First-principles data

Formula & Case & Method & Remark & Kinetic energy of the projectile at t = 44.2 fs [eV] & Kinetic energy of the projectile at t = 63.8 fs [eV] & Kinetic energy of the projectile at t = 81.6 fs [eV] \\
\hline
siloxane-bridged bare quartz SiO$_2$(0001) (α phase) & one impact of a neutral 50 eV Ar atom, incident along the normal, aimed at a point 0.1 Å from the highest Si atom, on a line that passes 1.57 Å from O at the top and 1.51 Å from O 0.1 Å below the top, slab at 0 K, depths below the host's highest atom, negative above it & r2SCAN molecular dynamics & one trajectory, not a mean & 2.46 & 2.62 & 2.61 \\